Simulation summary

| compound | case | theory | remark | s-orbital spin population in the atom's PAW sphere [electrons] | spin-up minus spin-down p occupancy of the atom's PAW sphere [electrons] | d-orbital spin population in the atom's PAW sphere [electrons] |
|---|---|---|---|---|---|---|
| amorphous phase of In-Ga-Zn-O with 2:1:1 cation stoichiometry | In atom (neighbours O at 2.13, 2.16, 2.16, 2.19, 2.22 and 2.27 Å; nearest metal In at 3.08 Å; 3.82 Å from the defect) at an O vacancy (charge +1; the missing O was bonded to 2 In and 2 Zn; nearest metals Zn at 2.2 Å, In at 2.2 Å, In at 2.3 Å, Zn at 2.5 Å and Zn at 3.5 Å) | r2SCAN | a learned potential made the glass; it may ionize in a larger cell; this form is never the stable one in HSE06 | 0.003 | 0.000 | 0.000 |